Compound, Case, Theory, Remark, Result
CH3CH(CH2)CH3 adsorbed on Al-terminated γ-TiAl(110), A = 1.37 nm², optB88-vdW//rev-vdW-DF2, "not checked against measurements; the surface itself rearranges; at best metastable in rev-vdW-DF2; may be far too high, as forms that rebuild the surface were set aside", "mean formation energy per adsorbate (6.6 per nm², against CH4(g) and H2(g)) 3.31 eV"
atomic Cl adlayer on the Mo/Si-terminated (110) surface of tetragonal MoSi2, A = 1.25 nm², RPBE//rev-vdW-DF2, not checked against measurements, "mean formation energy per adsorbate (0.8 per nm², against Cl2(g)) -1.96 eV; mean formation energy per adsorbate (3.2 per nm², against Cl2(g)) -1.81 eV; mean formation energy per adsorbate (5.6 per nm², against Cl2(g)) -1.70 eV; mean formation energy per adsorbate (7.2 per nm², against Cl2(g)) -1.50 eV; mean formation energy per adsorbate (8.8 per nm², against Cl2(g)) -1.35 eV; mean formation energy per adsorbate (9.6 per nm², against Cl2(g)) -1.27 eV"
adlayer of WCp on Si-terminated tetragonal WSi2(112), A = 1.24 nm², optB88-vdW//rev-vdW-DF2, not checked against measurements, "mean formation energy per adsorbate (0.8 per nm², against W(s), CH4(g) and H2(g)) 3.91 eV; mean formation energy per adsorbate (1.6 per nm², against W(s), CH4(g) and H2(g)) 3.92 eV; mean formation energy per adsorbate (2.4 per nm², against W(s), CH4(g) and H2(g)) 3.96 eV; mean formation energy per adsorbate (3.2 per nm², against W(s), CH4(g) and H2(g)) 3.98 eV; mean formation energy per adsorbate (4.0 per nm², against W(s), CH4(g) and H2(g)) 4.54 eV"
"N,N'-dimethylacetamidinate (Me-amd) adlayer on Al/Co-terminated CoAl(110)", "1.6 nm² cell, Me-amd: N,N'-dimethylacetamidinate", r2SCAN+rVV10//rev-vdW-DF2, not checked against measurements; the program warned about an electronic state; the slab's lower magnetic state isn't used, "mean formation energy per adsorbate (1.3 per nm², against CH4(g), NH3(g) and H2(g)) 3.19 eV"
layer of atomically adsorbed hydrogen on the (131) face of C54 TiSi2 terminated by Si and Ti (indexed with a < b < c), A = 1.11 nm², RPBE//rev-vdW-DF2, not checked against measurements, "mean formation energy per adsorbate (16.3 per nm², against H2(g)) -0.02 eV"
an adlayer of NH on Co/Si-terminated CoSi2(110), 1.21 nm² cell, rev-vdW-DF2, not checked against measurements; the surface itself rearranges; at best metastable in rev-vdW-DF2, "mean formation energy per adsorbate (12.4 per nm², against NH3(g) and H2(g)) -0.24 eV"
adlayer of SiH3 on the Si-terminated (10-12) surface of NbSi2, A = 1.53 nm², optB88-vdW//rev-vdW-DF2, not checked against measurements; at best metastable in rev-vdW-DF2, "mean formation energy per adsorbate (9.8 per nm², against SiH4(g) and H2(g)) -0.03 eV"
"F adlayer on IrSi(011) with Si termination, indexed with b < a < c", A = 1.57 nm², optB88-vdW//rev-vdW-DF2, "not checked against measurements; the surface itself rearranges; lies above a mixture of thinner and denser layers in rev-vdW-DF2; may be far too high, as forms that rebuild the surface were set aside", "mean formation energy per adsorbate (10.2 per nm², against F2(g)) -3.67 eV"
SiH-covered Ru(10-11), A = 0.93 nm², rev-vdW-DF2, -, "mean formation energy per adsorbate (1.1 per nm², against SiH4(g) and H2(g)) -2.40 eV; mean formation energy per adsorbate (4.3 per nm², against SiH4(g) and H2(g)) -2.35 eV; mean formation energy per adsorbate (7.6 per nm², against SiH4(g) and H2(g)) -2.27 eV; mean formation energy per adsorbate (8.6 per nm², against SiH4(g) and H2(g)) -2.16 eV; mean formation energy per adsorbate (9.7 per nm², against SiH4(g) and H2(g)) -2.10 eV; mean formation energy per adsorbate (11.9 per nm², against SiH4(g) and H2(g)) -1.91 eV"
"SiH3* adlayer on HfSi(210) (Si termination, b < c < a)", A = 1.07 nm², r2SCAN+rVV10//rev-vdW-DF2, not checked against measurements; at best metastable in rev-vdW-DF2, "mean formation energy per adsorbate (7.5 per nm², against SiH4(g) and H2(g)) -0.54 eV; mean formation energy per adsorbate (9.4 per nm², against SiH4(g) and H2(g)) -0.09 eV"
NH2-covered Rh(211), A = 1.07 nm², optB88-vdW//rev-vdW-DF2, -, "mean formation energy per adsorbate (0.9 per nm², against NH3(g) and H2(g)) -1.00 eV; mean formation energy per adsorbate (3.7 per nm², against NH3(g) and H2(g)) -0.82 eV; mean formation energy per adsorbate (5.6 per nm², against NH3(g) and H2(g)) -0.67 eV; mean formation energy per adsorbate (7.5 per nm², against NH3(g) and H2(g)) -0.54 eV; mean formation energy per adsorbate (9.4 per nm², against NH3(g) and H2(g)) -0.40 eV; mean formation energy per adsorbate (11.2 per nm², against NH3(g) and H2(g)) -0.23 eV"
HCOO-covered Mo(111), A = 1.2 nm², r2SCAN+rVV10//rev-vdW-DF2, "the surface itself rearranges; a forced packing, past saturation", "mean formation energy per adsorbate (12.5 per nm², against H2O(g), CH4(g) and H2(g)) 1.24 eV"
"Pt adlayer on PtSi(011) with Si termination, indexed with b < a < c", A = 1.58 nm², r2SCAN+rVV10//rev-vdW-DF2, "not checked against measurements; the surface itself rearranges; may be far too high, as forms that rebuild the surface were set aside", "mean formation energy per adsorbate (17.7 per nm², against Pt(s)) -0.01 eV"
SiCl adsorbed on Ru/Si-terminated CsCl-type RuSi(110), A = 0.97 nm², r2SCAN+rVV10//rev-vdW-DF2, not checked against measurements; the surface itself rearranges, "mean formation energy per adsorbate (12.3 per nm², against SiH4(g), HCl(g) and H2(g)) -0.54 eV"
CN-covered Hf/N-terminated HfN(100), A = 1.03 nm², optB88-vdW//rev-vdW-DF2, not checked against measurements; the surface itself rearranges, "mean formation energy per adsorbate (7.8 per nm², against CH4(g), NH3(g) and H2(g)) 1.66 eV"
adlayer of CHC on the Si-terminated (111) surface of NiSi2, A = 1.15 nm², optB88-vdW//rev-vdW-DF2, not checked against measurements; the surface itself rearranges, "mean formation energy per adsorbate (6.1 per nm², against CH4(g) and H2(g)) 3.41 eV; mean formation energy per adsorbate (7.8 per nm², against CH4(g) and H2(g)) 3.49 eV; mean formation energy per adsorbate (8.7 per nm², against CH4(g) and H2(g)) 3.56 eV; mean formation energy per adsorbate (13.0 per nm², against CH4(g) and H2(g)) 3.79 eV"
I adlayer on the mixed Al/Rh-terminated RhAl(110) surface, A = 1.01 nm², RPBE//rev-vdW-DF2, not checked against measurements, "mean formation energy per adsorbate (1.0 per nm², against I2(g)) -1.54 eV; mean formation energy per adsorbate (2.0 per nm², against I2(g)) -1.53 eV; mean formation energy per adsorbate (3.0 per nm², against I2(g)) -1.53 eV; mean formation energy per adsorbate (4.0 per nm², against I2(g)) -1.55 eV; mean formation energy per adsorbate (4.9 per nm², against I2(g)) -1.32 eV; mean formation energy per adsorbate (5.9 per nm², against I2(g)) -1.17 eV"
an adlayer of NH on Al-terminated NiAl(100), 1.0 nm² cell, optB88-vdW//rev-vdW-DF2, not checked against measurements, "mean formation energy per adsorbate (1.0 per nm², against NH3(g) and H2(g)) -1.09 eV"
NH adlayer on the Sc/Si-terminated ScSi(010) surface (c < a < b), A = 1.16 nm², optB88-vdW//rev-vdW-DF2, "not checked against measurements; the surface itself rearranges; at best metastable in rev-vdW-DF2; may be far too high, as forms that rebuild the surface were set aside", "mean formation energy per adsorbate (13.8 per nm², against NH3(g) and H2(g)) -0.51 eV"
an adlayer of C2H5 on Ni(111), 0.85 nm² cell, RPBE//rev-vdW-DF2, "not checked against measurements; a forced packing, past saturation", "mean formation energy per adsorbate (9.4 per nm², against CH4(g) and H2(g)) 3.12 eV; mean formation energy per adsorbate (10.6 per nm², against CH4(g) and H2(g)) 3.51 eV"
an adlayer of atomic O on Al-terminated Al3Ti(110), 1.4 nm² cell, rev-vdW-DF2, "not checked against measurements; the surface itself rearranges; lies above a mixture of thinner and denser layers in rev-vdW-DF2; may be far too high, as forms that rebuild the surface were set aside", "mean formation energy per adsorbate (12.9 per nm², against O2(g)) -4.37 eV; mean formation energy per adsorbate (15.0 per nm², against O2(g)) -4.38 eV; mean formation energy per adsorbate (17.1 per nm², against O2(g)) -4.40 eV"
atomic F adlayer on N-terminated ε-TaN(10-11), A = 1.12 nm², RPBE//rev-vdW-DF2, "not checked against measurements; the surface itself rearranges; at best metastable in rev-vdW-DF2; lies above a mixture of thinner and denser layers in rev-vdW-DF2; may be far too high, as forms that rebuild the surface were set aside", "mean formation energy per adsorbate (18.8 per nm², against F2(g)) -3.13 eV"
"CH2CHCH2/RhSi(011) adlayer system with Si termination (MnP-type, b < a < c)", A = 1.58 nm², optB88-vdW//rev-vdW-DF2, not checked against measurements; lies above a mixture of thinner and denser layers in rev-vdW-DF2, "mean formation energy per adsorbate (6.9 per nm², against CH4(g) and H2(g)) 2.88 eV"
N adlayer on the mixed Al/Ir-terminated IrAl(110) surface, A = 1.02 nm², optB88-vdW//rev-vdW-DF2, not checked against measurements; the surface itself rearranges, "mean formation energy per adsorbate (5.9 per nm², against N2(g)) 0.08 eV; mean formation energy per adsorbate (11.7 per nm², against N2(g)) 0.23 eV"